## PtCl(H2O)3⁺ (aq), singlet, square-planar structure
ωB97M-V/SMD//B3LYP-D4 with no outer waters results
HOMO energy: -9.673 eV
LUMO energy (may be a diffuse state): 0.031 eV
continuum solvation energy: -344.0 kJ/mol
dipole moment (about the center of mass): 8.50 D

## gaseous RuI2(CO)⁺, doublet, cation of: carbonyldiiodoruthenium
ωB97X-D3(BJ) results
remark: a ground state's spin is unsure
zero-point energy: 0.278 eV
lowest harmonic wavenumber: 63 cm-1
highest harmonic wavenumber: 2235 cm-1

## gas-phase electron–GeH2(NH2) collision process yielding the GeH(NH2)⁺ fragment ion, a neutral H atom and 2 free electrons
CCSD(T)//ωB97X-D3(BJ) results
remark: not checked against measurements
thermochemical threshold energy at 0 K: 10.44 eV

## (001)-(2×1) surface of Si, clean away from the reaction site, reaction SiCl2* → SiCl* + Cl* (decomposition of an adsorbed fragment; the group's Cl moves to a surface Si atom that is bonded to its site) bridging neighbouring atoms of two dimers in one row (Si and Si), 2.36 nm² surface cell
rev-vdW-DF2//r2SCAN+rVV10 results
remark: not checked against measurements; a state with two lone dangling bonds may have a lower, spin-polarized form
reaction energy: -0.46 eV

## surface dissociation step CH3CH(CH3)CH3* + * → CH3CH(CH2)CH3* + H* on Al/Co-terminated CoAl(110)
harmonic transition-state theory on rev-vdW-DF2 results
remark: this method missed its lab check on barriers
log10 of the forward rate constant in s⁻¹ (200 °C): 6.1
log10 of the forward rate constant in s⁻¹ (300 °C): 7.2
log10 of the forward rate constant in s⁻¹ (400 °C): 8.0
log10 of the backward rate constant in s⁻¹ (300 °C, per site at unit coverages): 4.8
log10 of the reaction probability per collision from the gas (300 °C): -4.4

## gaseous InH2⁻, singlet, anion of: indium dihydride
ωB97X-D3(BJ) results
zero-point energy: 0.201 eV

## gaseous RuF3(OH), name: trifluoro(hydroxo)ruthenium
ωB97M-V//ωB97X-D3(BJ) results
remark: not checked against measurements
anion vertical detachment energy: 4.29 eV

## NiCp2 adsorbed on Ru(0001), with a quarter layer of O in hcp hollows (2×2), undissociated, 0.99 molecules/nm²
rev-vdW-DF2 results
remark: not checked against measurements; partly dissociated, with a bond stretched by over 18%
adsorption energy (negative if bound): -1.43 eV

## the aqueous equilibrium [Hf(OH)2(H2O)6]²⁺ + C2H2O4 ⇌ [Hf(C2O4)(H2O)6]²⁺ + 2 H2O, ligand, in any protonation state: oxalate
r2SCAN-D4/SMD//B3LYP-D4 with no outer waters results
remark: not checked against measurements, and ωB97M-V/SMD's mean absolute error on binding constants is 8.1 log units
log10 of the equilibrium constant at 25 °C: 10.9

## bare cubic TaN(100), distorted, C atom (in C2H3O; bonded to O and C, and to Ta of the surface) of reacted acetic acid (split into C2H3O (on Ta) and OH (on Ta)), coverage 0.65 per nm²
r2SCAN ΔSCF on r2SCAN+rVV10 geometries results
remark: its lab check passed, but had no case like this; the thin slab distorts; the surface is metastable, as it has a lower form; the slab is probably too thin, so it may be 0.4 eV off; other products may be lower
core-level C 1s binding energy (from the Fermi level, calibrated to one measured line): 284.43 eV

## the aqueous cleavage of the Ti-N bond of Ti(OH)3-NH2 (a cluster model of the oxidised surface of a nitride of Ti) by H2O2 (keeping its O-O bond), 3 further explicit waters, etchant at 1 mol/L, a path on which the metal first binds the new group
ωB97M-V/SMD//B3LYP-D4 results
remark: this method missed its lab check; includes the metal's uptake of water; the metal may hold too few waters
electronic energy of the third intermediate relative to the separated reactants (with the bond whole and a new group other than water on the metal): -120.7 kJ/mol
electronic energy of the fourth transition state relative to the separated reactants (Ti-N breaks): -53.0 kJ/mol
electronic energy of the product complex relative to the separated reactants: -105.1 kJ/mol

## wurtzite Ga0.75Sc0.25N doped with 16.7% B on the cation sites, 0 GPa, Ga28Sc12B8N48 quasirandom supercell, single configuration
r2SCAN+rVV10 results
remark: not checked against measurements
electromechanical coupling kt²: 6.1 %

## a-SiO2 slab with 4.1 surface OH per nm², MoF6 adsorbed on a full inhibitor layer of acetylacetone (enol) (bound by Hacac → C5H7O2* + H*; 0.7 per nm²), 1.45 nm² supercell
r2SCAN+rVV10 results
remark: one patch of a glass that a learned potential made; the slab has a lower form
shortest distance from the molecule's F to the surface's H: 1.98 Å
height of the precursor's Mo above the undisturbed layer's top heavy atom: -2.4 Å
net Bader charge of the adsorbed molecule: -0.04 e

## bare W(110) versus amorphous Al2O3 with 7.2 OH per nm², initial uptake of tetrakis(dimethylamido)hafnium after the inhibitor acetic acid (100 Pa; a layer with a one-molecule gap in each cell wherever it stays), precursor at 10 Pa
transition-state theory on rev-vdW-DF2//r2SCAN+rVV10 (no better than guessing on published processes) results
remark: this method missed its lab check on sticking probabilities; first steps on ideal surfaces, not a film's selectivity; one patch of a glass that a learned potential made; the limits are for a further step that takes 1 s or no time; the slab has a lower form; this approach missed its lab check on selectivity; uptake on Al2O3 may be too low; uptake on W(110) is rough
lower limit of log10 of the uptake rate on W(110) over that on Al2O3 (350 °C): -6.8
upper limit of log10 of the uptake rate on W(110) over that on Al2O3 (350 °C): -5.5

## InGaZnO4 (amorphous, initially bare) after HF adsorption to a surface coverage of 12.0 per square nanometer, 1.16 nm² surface cell
r2SCAN+rVV10 results
remark: a rebuilt layer, which a real surface needn't reach; one patch of a glass that a learned potential made
mean Bader charge before the modification (surface Zn bonded to 2 F of the added atoms): 1.28 e
mean Bader charge after the modification (surface Zn bonded to 2 F of the added atoms): 1.43 e
mean length of the intact back bonds to O before the modification (surface Zn bonded to 2 F of the added atoms): 1.921 Å
mean length of the intact back bonds to O after the modification (surface Zn bonded to 2 F of the added atoms): 2.055 Å

## dissociation of SiH2N(C(CH3)(NCH3))(CH3)* into Me-amd* and SiH2* on Ni/Si-terminated NiSi(111), Me-amd: N,N'-dimethylacetamidinate
harmonic transition-state theory on optB88-vdW//rev-vdW-DF2 results
remark: the same calculation in rev-vdW-DF2 missed its lab check on barriers
log10 of the forward rate constant in s⁻¹ (200 °C): 4.3
log10 of the forward rate constant in s⁻¹ (300 °C): 6.1
log10 of the forward rate constant in s⁻¹ (400 °C): 7.3
log10 of the backward rate constant in s⁻¹ (300 °C, per site at unit coverages): 3.8

## outward diffusion of O at the Si-terminated TaSi2(10-12) surface, 1.0 O atoms/nm², from its most stable site up to 2.15 Å deep to that on the surface
rev-vdW-DF2 + harmonic transition-state theory results
remark: not checked against measurements; a lower route may have been missed
log10 of the rate constant in s⁻¹ (200 °C): 4.5
log10 of the rate constant in s⁻¹ (300 °C): 6.0
log10 of the rate constant in s⁻¹ (400 °C): 7.0

## *Al(C2H5)3 + *ScBr3 → *Al(C2H5)3Br + *ScBr2 on the mixed Al/Sc-terminated Al3Sc(111) surface
optB88-vdW//rev-vdW-DF2 results
remark: this method puts whole depositions too far uphill
reaction energy (each species adsorbed separately): 1.08 eV

## BHOH(ads) → BH(ads) + OH(ads) on Mo(321)
optB88-vdW//rev-vdW-DF2 results
remark: the same calculation in rev-vdW-DF2 missed its lab check
activation barrier from the adsorbed reactant: 0.41 eV

## the gas-phase dissociative ionization e⁻ + SiHF → SiH⁺ + F + 2 e⁻
PBE0-D3(BJ)//ωB97X-D3(BJ) results
remark: not checked against measurements
thermochemical threshold energy at 0 K: 14.03 eV

## Mn-substituted polar orthorhombic Hf0.5Zr0.5O2 with Mn on 3.12% of cation sites and 1.56% of the O sites vacant to compensate it, no applied stress, Zr16Hf15MnO63 quasirandom supercell (one configuration), homogeneous reversal via polar-spacer layer interchange
DFT (r2SCAN) results
remark: the same calculation in r2SCAN+rVV10 missed its lab check; another path to the same state is lower; real films switch at far lower fields
intrinsic coercive field from the path's steepest slope (forward): 14.5 MV/cm
intrinsic coercive field from the path's steepest slope (backward): 12.3 MV/cm

## the gas-phase reaction cyclo[CH(CH(CH3)2)CH2CH2CH(CH3)CH2CH2] → cyclo[CH(CH3)CH2CH2CHCH2CH2] + CH3CHCH3
rev-vdW-DF2//PBE0-D3(BJ) results
remark: not checked against measurements
reaction enthalpy at 298 K: 326.4 kJ/mol

## MoCl4 adsorbed on Si-terminated tetragonal MoSi2(112)
r2SCAN+rVV10//rev-vdW-DF2 results
remark: the same calculation in rev-vdW-DF2 missed its lab check
adsorption energy (negative if bound): -2.71 eV
formation energy (against Mo(s), HCl(g) and H2(g)): -3.54 eV

## bare TiN(100), MoCl5 adsorbed on a full inhibitor layer of acetylacetone (enol) (bound by Hacac → C5H7O2* + ½ H2; 3.4 per nm²), less one molecule per cell,, 1.78 nm² cell
rev-vdW-DF2//r2SCAN+rVV10 results
remark: not checked against measurements
molecular adsorption energy (negative if bound): -2.55 eV

## gaseous Mo(O)H2⁻, doublet, anion of: dihydridooxomolybdenum
B2GP-PLYP-D3(BJ)//ωB97X-D3(BJ) results
remark: a ground state's spin is unsure
electronic energy of the quartet relative to the doublet: 0.06 eV

## Si52N56H16 model of Si-rich a-SiN:H with 13% hydrogen content, reaction Si-Si + H2O → Si-OH + H-Si of one molecule with one Si-Si bond, at one 2.37 Å bond picked for a low product, with the attacked Si bonded to 3 N and 1 Si, and the leaving Si to 3 N and 1 Si at angles of 98°, 98° and 117° to the bond
transition-state theory on r2SCAN+rVV10 results
remark: not checked against measurements; the glass is a bond-switching model; no tunnelling or back reaction
log10 of the prefactor in s⁻¹ (including the zero-point term, 25 °C): 15.2
log10 of the rate constant in s⁻¹ (once the molecule is beside the bond, 400 °C): 0.2
log10 of the rate per bond in s⁻¹ (in equilibrium with the gas at 1 bar, 400 °C): -12.1
log10 of the prefactor in s⁻¹ (including the zero-point term, 400 °C): 13.9
log10 of the rate constant in s⁻¹ (once the molecule is beside the bond, 900 °C): 5.6
log10 of the rate per bond in s⁻¹ (in equilibrium with the gas at 1 bar, 900 °C): -4.9

## Cu (copper) [Fm-3m], shear displacement of 1/2[110] across the (001) slip plane
DFT (r2SCAN) results
remark: not checked against measurements
unstable stacking fault energy (relaxed only along the normal): 851 mJ/m²
fraction of the slip at the energy's maximum (relaxed only along the normal): 0.5
greatest restoring stress (relaxed only along the normal): 11.32 GPa

## cubic boron nitride, boron–nitrogen divacancy, minimum-energy configuration at every charge state
hybrid DFT (HSE06) results
remark: not checked against measurements
change in formation energy at a hydrostatic volume change of -1.5% (charge -2, Fermi level at the valence band top): -20 meV
change in formation energy at a hydrostatic volume change of +1.5% (charge -2, Fermi level at the valence band top): -1 meV
change in formation energy at -2% biaxial strain in the (001) plane in the most favourable orientation (charge -2, Fermi level at the valence band top): -338 meV
change in formation energy at +2% biaxial strain in the (001) plane in the most favourable orientation (charge -2, Fermi level at the valence band top): -442 meV
change in formation energy at -1% strain under uniaxial stress along [110] in the most favourable orientation (charge -2, Fermi level at the valence band top): -133 meV
change in formation energy at +1% strain under uniaxial stress along [110] in the most favourable orientation (charge -2, Fermi level at the valence band top): -103 meV

## gas-phase atomization of FeBr to Fe + Br
ωB97M-V//ωB97X-D3(BJ) results
remark: not checked against measurements; includes a large, rough spin-orbit shift; a ground state's spin is unsure
bond dissociation energy at 0 K: 2.66 eV

## the reaction HCHO* → CH2* + O* on Ir(111)
harmonic transition-state theory on RPBE//rev-vdW-DF2 results
log10 of the forward rate constant in s⁻¹ (200 °C): 3.5
log10 of the forward rate constant in s⁻¹ (300 °C): 5.2
log10 of the forward rate constant in s⁻¹ (400 °C): 6.4
log10 of the backward rate constant in s⁻¹ (300 °C, per site at unit coverages): 3.1
log10 of the reaction probability per collision from the gas (300 °C): -10.7

## reaction Al(C2H5)* → Al* + C2H5* on Al-terminated θ-CuAl2(001)
rev-vdW-DF2 results
Al-C distance in the transition state (breaking bond): 2.39 Å
magnitude of the transition state's imaginary frequency (rigid slab): 38 cm-1
net Bader charge on the adsorbate in the transition state: -0.35 e
zero-point correction to the forward barrier: -0.03 eV

## PtSi (platinum silicide) [Pnma], random distribution of silicon vacancies, 12% of Si sites, equivalent to 6.0 per 100 total lattice sites, no thermal vibrations, isotropic average
LDA + Kubo-Greenwood on PBEsol geometries results
remark: not checked against measurements; the perfect host distorts too; part may come from the host's own distortion; a cell changed shape, which a film might not allow
residual resistivity: 115 μΩ cm
residual resistivity per defect concentration: 19 μΩ cm per % of sites